Computed values

Compound	Space group	System	Method	Remark	Theoretical E_g (direct) [eV]
Hg6ZnCd5Se4Te8	Fmm2	+2.4% shear strain between [100] and [010]	DFT-HSE06	-	0.484
tetragonal Sc4In2GaN7	I4mm	+0.8% uniaxial strain parallel to [001]	DFT-PBEsol	doubtful: the gap is so narrow that the bands may be crossed or inverted	0.232
Tl2NbO3F	I4mm	-1% uniaxial strain along [100]	M06-2X	-	6.427
trigonal ZrAs2O6F2	P-3m1	uniaxial strain ∥ [0001]: +2.4%, transverse dimensions constant	GW (G0W0 from HSE06)	-	7.457